Simulation summary

When the first intermediate in the aqueous cleavage of the Hf-O bond of Hf(OH)3-OSi(OH)3 (a cluster model of a silicate of Hf) by HF (3 further explicit waters, etchant at 1 mol/L, a path on which the metal first binds the new group; at this point: with the bond whole and a new group other than water on the metal) is calculated with ωB97M-V/SMD//B3LYP-D4, the Hf-O Wiberg bond order (bond to the leaving group) is 0.70, the intrinsic atomic orbital charge on the central Hf is 1.77 e, the intrinsic atomic orbital charge on the leaving O is -0.98 e and the Hf-F Wiberg bond order (new bond) is 0.63.

When CCCCC* → CCCC* + C* on Al/Rh-terminated RhAl(110) is calculated with harmonic transition-state theory on RPBE//rev-vdW-DF2, the log10 of the forward rate constant in s⁻¹ (200 °C) is -12.6, the log10 of the forward rate constant in s⁻¹ (300 °C) is -8.2, the log10 of the forward rate constant in s⁻¹ (400 °C) is -5.2 and the log10 of the backward rate constant in s⁻¹ (300 °C, per site at unit coverages) is 2.5.

When an antipolar o-ZrO$_2$ (100) film (Pbca, freestanding, 6 cation layers thick) (2 adsorbed HF per face per 27 Å² surface unit cell, indices based on a 10.1 × 5.3 × 5.1 Å unit cell) is calculated with r²SCAN+rVV10 (remark: not checked against measurements; sensitive to the arrangement of H; the k-mesh can miss a band edge), the ionisation energy (mean of both faces) is 8.05 eV, the electron affinity (mean of both faces) is 3.57 eV and the calculated band gap (counting any surface states) is 4.48 eV.

We ran r2SCAN on an interstitial C atom (C$_\text{i}$) in monoclinic hafnium oxide (net magnetization 1 μB (q = +3), 0 μB (q = +2), metastable geometry for q = +3) (remark: one charge is never the lowest (negative U); such energies were too low in their lab check) and found that its vertical emission energy if radiative (electron capture at charge +3) is 2.91 eV.

We ran PBEsol ΔSCF on r²SCAN+rVV10 geometries on an O atom (bonded to C and Al, and to 2 Mo of the surface) of intact adsorbed AlMe2(OiPr) on Mo(110)-(2×1)-O (θ = 1/2, 3-fold hollow sites) (0.89 nm⁻² coverage) (remark: not checked against measurements; at best metastable, as a reacted form is lower) and found that its core-level O 1s binding-energy shift (relative to O bonded to C and Al in gaseous AlMe2(OiPr), after adding the adsorbate-free surface's work function) is 0.08 eV.

When Ti on Hf's site in a stack of amorphous HfO$_2$ between TiN(001) electrodes (N = 8.6×10¹³ cm⁻², 2.1 Å from the electrode's outermost plane at interface 1, site with 1 N and 5 O bonds) is calculated with LAK (remark: one site in one model; not checked against measurements), the formation energy at the electrode's Fermi level (against hcp Ti and hcp Hf) is 0.57 eV.

When inward H diffusion at Cu(100) (H areal density 1.7 nm⁻², initial state: most stable surface site, final state: most stable subsurface site no deeper than 2.15 Å, no tunneling) is calculated with r²SCAN+rVV10 + harmonic transition-state theory on rescaled rev-vdW-DF2 geometries and vibrations, the log10 of the rate constant in s⁻¹ (200 °C) is -0.1, the log10 of the rate constant in s⁻¹ (300 °C) is 2.1 and the log10 of the rate constant in s⁻¹ (400 °C) is 3.7.

We ran r²SCAN-D4//ωB97X-D3(BJ) on the gas-phase dissociation TaCl4(NEtMe) → TaCl3(NEtMe) + Cl (remark: not checked against measurements) and found that its bond dissociation energy at 0 K is 3.88 eV.

We ran scalar-relativistic ωB97M-V on the isolated neutral Mg–Sb diatomic system (pair energy minus the sum of the isolated-atom energies, lowest state found) (remark: not checked against measurements) and found that its interaction energy (1.2 Å apart) is 46.77 eV, its interaction energy (1.3 Å apart) is 32.42 eV, its interaction energy (1.4 Å apart) is 22.95 eV, its interaction energy (1.5 Å apart) is 16.46 eV, its interaction energy (1.6 Å apart) is 11.65 eV and its interaction energy (1.8 Å apart) is 5.554 eV.

When an O atom (bonded to 1 In and 3 Zn; 2.73 Å from the defect) at interstitial H (charge -1; as H on metal; nearest metals Zn at 1.6 Å, In at 2.1 Å, Zn at 2.6 Å, Zn at 3.2 Å and Zn at 3.2 Å) in In-Zn-O in the amorphous phase (In:Zn at. ratio 1:5) is calculated with HSE06 on r²SCAN geometries (remark: such values missed their lab check; a learned potential made the glass; usually not the lowest form at this charge), the quadrupole coupling C_Q of ¹⁷O is 1.96 MHz.

When layered hexagonal (held flat) Al0.75Sc0.25N with In on 2.08% of the cation sites (stress-free, one quasi-random Al35Sc12InN48 cell) is calculated with r²SCAN+rVV10, the mean Bader charge of Al is 2.51 e, the mean Bader charge of Sc is 1.88 e, the mean Bader charge of In is 1.63 e and the mean Bader charge of N is -2.34 e.

When the dipolar dissociation (DD) channel e⁻ + CrOBr → O⁻ + [CrBr]⁺ + e⁻ (gas phase) is calculated with ωB97M-V//ωB97X-D3(BJ) (remark: not checked against measurements; unsure, as CCSD(T) disagrees), the thermochemical threshold energy at 0 K is 11.27 eV.